Calculated properties

Hg₂PbSiP₄ (I-4)
functional: PBEsol
remark: without LO-TO splitting
highest zone-center phonon frequency: 438 cm-1

C₁₀H₈Br₂F₂Sb₂Pt (P-1)
functional: rVV10
remark: without LO-TO splitting
highest zone-center phonon frequency: 3127 cm-1

C₂₆H₁₀F₄S₄ (P2₁/c), under 1.5 GPa pressure
functional: r²SCAN+D3(BJ)
remark: without LO-TO splitting
highest zone-center phonon frequency: 3256 cm-1

Sb₂Al₃PAs₄ (Imm2)
functional: PET-OMat-S (machine-learned potential)
remark: without LO-TO splitting
highest zone-center phonon frequency: 370 cm-1

cadmium bromide, 2D form, uniaxial ΔL/L0 = -1% along the in-plane direction orthogonal to a shortest lattice vector
functional: BLYP
remark: without LO-TO splitting
highest zone-center phonon frequency: 162 cm-1

hexagonal lanthanum oxysulfide (P-3m1), (0001) biaxial strain, ε∥ = +4.5%, ε⊥ = 0
functional: PBEsol
remark: without LO-TO splitting
highest zone-center phonon frequency: 411 cm-1

zinc metastannate (R32)
functional: PBEsol
remark: without LO-TO splitting
highest zone-center phonon frequency: 644 cm-1

Pb₂CdCl₆ (P-31m)
functional: LDA
remark: without LO-TO splitting
highest zone-center phonon frequency: 223 cm-1

Pd₈AgGe₂ (C2/m)
functional: MACE-MPA-0 (machine-learned potential)
remark: without LO-TO splitting
highest zone-center phonon frequency: 225 cm-1

LiHg₂AlSe₄ (I-4)
functional: PET-OMat-S+D3(BJ) (machine-learned potential)
remark: without LO-TO splitting
highest zone-center phonon frequency: 384 cm-1

SnSbAs₂ (R3m)
functional: LDA
remark: without LO-TO splitting
highest zone-center phonon frequency: 200 cm-1

MgY3Sn2 (P4/mmm)
functional: PBEsol
remark: without LO-TO splitting
highest zone-center phonon frequency: 232 cm-1

TlIn4I5 (R-3m)
functional: PBEsol
remark: without LO-TO splitting
highest zone-center phonon frequency: 98 cm-1

SnHgZn₂S₄ (I-42m)
functional: MACE-MPA-0 (machine-learned potential)
remark: without LO-TO splitting
highest zone-center phonon frequency: 258 cm-1

VRuCoAg (Pmmm)
functional: PET-OMat-S (machine-learned potential)
remark: without LO-TO splitting
highest zone-center phonon frequency: 247 cm-1

PbTi₂SnO₆ (Fm-3m)
functional: PBEsol
remark: without LO-TO splitting
highest zone-center phonon frequency: 807 cm-1